Relaxed structures from a DFT study of the recoil ejection of NH3 from the surface of initially bare TiN(100), then modified (added H: 11.2 per nm²)

They can include metastable forms, forms that only their symmetry keeps from distorting, and reference structures, such as a clean host or a free molecule. Many lattices were held, and may come from another functional. Learned potentials proposed many of the starting structures, and made any amorphous part.

A slab (8 H, 32 N and 32 Ti atoms), relaxed in r2SCAN with the first 32 atoms held:
72
Lattice="8.4487 0 0 0 8.4487 0 0 0 23" pbc="T T F"
N 0 0 2
Ti 2.112 0 2
N 4.224 0 2
Ti 6.337 0 2
Ti 0 2.112 2
N 2.112 2.112 2
Ti 4.224 2.112 2
N 6.337 2.112 2
N 0 4.224 2
Ti 2.112 4.224 2
N 4.224 4.224 2
Ti 6.337 4.224 2
Ti 0 6.337 2
N 2.112 6.337 2
Ti 4.224 6.337 2
N 6.337 6.337 2
Ti 0 0 4.112
N 2.112 0 4.112
Ti 4.224 0 4.112
N 6.337 0 4.112
N 0 2.112 4.112
Ti 2.112 2.112 4.112
N 4.224 2.112 4.112
Ti 6.337 2.112 4.112
Ti 0 4.224 4.112
N 2.112 4.224 4.112
Ti 4.224 4.224 4.112
N 6.337 4.224 4.112
N 0 6.337 4.112
Ti 2.112 6.337 4.112
N 4.224 6.337 4.112
Ti 6.337 6.337 4.112
N 0.01 4.222 6.25
Ti 8.42 6.37 6.219
N 0.01 0.012 6.265
N 4.224 0.014 6.28
N 2.114 2.112 6.262
Ti 4.263 2.064 6.269
N 6.325 2.115 6.266
Ti 8.401 2.088 6.289
Ti 2.095 4.242 6.26
N 4.224 4.225 6.257
Ti 6.363 4.243 6.282
N 2.117 6.329 6.251
N 6.326 6.33 6.262
Ti 4.246 6.398 6.279
Ti 2.09 8.424 6.279
Ti 6.36 8.429 6.283
H 6.169 0.192 8.211
H 0.191 6.156 8.228
Ti 2.121 2.131 8.278
Ti 0.042 4.091 8.261
Ti 4.2 4.218 8.264
Ti 2.246 6.298 8.266
Ti 4.075 0.036 8.427
Ti 0.051 0.054 8.374
N 4.207 2.135 8.409
Ti 6.306 2.274 8.37
N 2.11 4.228 8.443
N 6.377 4.291 8.448
N 4.278 6.349 8.424
Ti 6.279 6.277 8.366
N 8.429 2.058 8.454
N 2.056 8.408 8.452
N 7.369 7.404 9.867
H 4.51 0.025 10.209
H 6.649 7.882 10.414
H 7.918 6.837 10.512
N 6.211 2.046 10.614
H 5.482 1.312 10.714
H 7.073 1.723 11.05
H 5.905 2.886 11.099
